* an adlayer of EtCp on Al-terminated Ni2Al3(10-11), 1.93 nm² cell: rev-vdW-DF2 (remark: not checked against measurements) average formation energy per adsorbate with respect to CH4 and H2 gases, 0.5 adsorbates/nm² 5.30 eV, average formation energy per adsorbate with respect to CH4 and H2 gases, 1.0 adsorbates/nm² 5.36 eV, average formation energy per adsorbate with respect to CH4 and H2 gases, 1.6 adsorbates/nm² 5.47 eV, average formation energy per adsorbate with respect to CH4 and H2 gases, 2.1 adsorbates/nm² 5.52 eV, average formation energy per adsorbate with respect to CH4 and H2 gases, 2.6 adsorbates/nm² 5.67 eV, average formation energy per adsorbate with respect to CH4 and H2 gases, 3.1 adsorbates/nm² 5.92 eV